Computed values

PBEsol run on ruthenium aluminide (RuAl) [Pm-3m], B atoms dispersed at random in the lattice interstices, 2.8 per 100 lattice sites finished: root-mean-square displacement of the atoms from their lattice sites = 0.13 Å, largest principal strain against the perfect crystal at equal volume (in any cell, uncertain by up to 2 points) = 0.4 %, mean number of Al neighbors of an interstitial = 2, mean number of Ru neighbors of an interstitial = 4